Simulation summary

Q: What does RPBE give for the (11-20) surface of AuSbTe2 (space group #160) (6.2 Å thin film) (remark: doubtful: it includes the strain energy of another functional's geometry)?
A: The surface energy is 0.13 J/m2.

Task: estimate the PW91 result for the (010) surface of Nb3TiO8 (space group #65) (6.9 Å thin film) (remark: doubtful: it includes the strain energy of another functional's geometry).
Answer: surface energy 0.74 J/m2